| Formula | Space group | Theory | Result |
|---|---|---|---|
| Ti₃VIr₂ | No. 164 | r²SCAN | on-site magnetic moment m_V 1.26 μB; on-site magnetic moment m_Ir 0.04 μB |
| TlCuGaF6 | C2 | r²SCAN | on-site magnetic moment m_Cu 0.78 μB |